crystal  space group  case  functional  remark  result
Mg$_{2}$Pt$_{3}$Fe  P4/mmm, no. 123  -  PBEsol  -  E$_{form}$ -0.5 eV/atom
Pb3Ge5Se2Te6  Cm  -  HSE06  -  calculated min. direct gap 0.540 eV
C$_{16}$H$_{4}$F$_{6}$P$_{2}$O$_{2}$  P$\bar{1}$, no. 2  -  r2SCAN+D3(BJ)  doubtful: two programs disagree under rVV10  orientationally averaged effective hole mass (harmonic average) 2.470 m0
ordered Ba$_{0.75}$Ca$_{0.25}$S  P4/mmm, no. 123  -  HSE06  -  cell volume per atom 31 Å³/atom
InWCl$_{6}$  F$\bar{4}$3m, no. 216  -  PBEsol  -  density of states within about 0.2 eV of the Fermi energy 0.944 states/eV per atom
Ti$_{3}$C$_{2}$  P$\bar{3}$m1, no. 164  -  PBEsol  -  density of states within about 0.2 eV of the Fermi energy 0.607 states/eV per atom; isotropic shear modulus μ (Hill approximation) 78.89 GPa; VRH Young's modulus 204.5 GPa; C$_{11}$ 373.5 GPa; C$_{12}$ 109.8 GPa; C$_{13}$ 78.38 GPa
WMgSe$_{4}$  P2/c, no. 13  -  PET-OMAD-S (machine-learned potential)  without LO-TO splitting  highest optical phonon frequency at Γ 264 1/cm
C$_{6}$H$_{8}$Cl$_{2}$N$_{2}$Pd  P2/c, no. 13  +2% biaxial strain in the (010) plane  r2SCAN+rVV10  -  CBM effective mass 1.73 m0
MoW$_{2}$SiC$_{4}$  P3m1, no. 156  P3m1 order with 40% unlike pairs  LDA  -  density of states within about 0.4 eV of the Fermi energy 0.560 states/eV per atom
CSe$_{2}$  P4$_{2}$/mnm, no. 136  at 0.5 GPa  r2SCANh  -  calculated min. direct gap 2.836 eV
IrCr$_{2}$  Cmcm, no. 63  +3% biaxial strain in the (001) plane  SCAN  doubtful: the average over energy may be far from the value at the Fermi level itself, and can even change the other way  density of states within about 0.2 eV of the Fermi energy 1.046 states/eV per atom
CdPb$_{4}$S$_{3}$Se$_{2}$  R3m, no. 160  +0.75% biaxial strain in the (11-20) plane  r2SCAN  -  calculated min. direct gap 0.867 eV
AlGa$_{6}$PSb$_{6}$  Imm2, no. 44  -2% biaxial strain in the (001) plane  r2SCAN+rVV10  -  orientationally averaged effective hole mass (harmonic average) 0.179 m0; energy relative to the unstrained structure 7.016 meV/atom; mean in-plane normal stress in the tension-positive convention -2.128 GPa
AgCNTe  Pnnm  -  DD-r2SCANH  -  calculated min. direct gap 3.295 eV; 50th-percentile optical transition energy 6.956 eV
W2GeSn3  Cm  -  rev-vdW-DF2  -  density of states within about 0.2 eV of the Fermi energy 0.300 states/eV per atom
In$_{7}$Mn$_{4}$Ho$_{4}$  I4/mmm, no. 139  -  PBE  -  unit cell dimension a 15.10 Å; c-axis length 5.973 Å
SmAg2Zn  C2/c  -  r2SCAN  -  E$_{form}$ -0.2 eV/atom
SnCdS  P2$_{1}$/m, no. 11  -  PBEsol  -  bulk modulus K 33 GPa
C5H4N2O2  P21/m  at 1 GPa  r2SCAN+D3(BJ)  -  maximum distance from C to its first-shell neighbors 1.500 Å
NiRu$_{2}$Hf$_{3}$  P4/mmm, no. 123  -  MS0  -  density of states within about 0.4 eV of the Fermi energy 0.615 states/eV per atom
Ni$_{5}$Pt$_{7}$  Pmm2, no. 25  -2% biaxial strain in the (010) plane  MEAM (force field)  -  cell volume per atom 13 Å³/atom
Zn$_{6}$CoMn  Fm$\bar{3}$m, no. 225  -  MACE-MPA-0 (machine-learned potential)  -  bulk modulus K 101 GPa
TbNaSe$_{2}$  R$\bar{3}$m, no. 166  +3% biaxial strain in the (11-20) plane  MACE-MPA-0 (machine-learned potential)  -  cell volume per atom 28 Å³/atom
ordered Li$_{3}$As$_{0.5}$P$_{0.5}$  P$\bar{6}$m2, no. 187  -  BEEF-vdW  -  C$_{33}$ 101.5 GPa; C$_{44}$ 23.96 GPa; isotropic Poisson ratio (VRH) 0.168; longitudinal wave velocity of the polycrystalline aggregate 6.545 km s⁻¹; polycrystalline shear wave velocity 4.135 km s⁻¹; Debye temperature derived from elastic moduli 547.7 K